Simulation summary

Within DFT-r2SCAN, triclinic Cd1 Ge1 O7 Si1 Sn1 (space group P1, #1) (+2.4% [010] uniaxial strain, lateral dimensions fixed) is found to have an electron band mass of 0.31 m_e.
SnSi3O8 (space group C2) was studied in optB88-vdW, where its electron band mass equals 0.70 m_e.
Within DFT (LDA), BaSrZr2O6 (space group Amm2) (+2.4% uniaxial strain along [001]) is found to have an electron band mass of 0.51 m_e.
Within LAK, orthorhombic Hf1 O9 Pb3 Zr2 (space group Amm2, #38) is found to have an electron band mass of 0.36 m_e.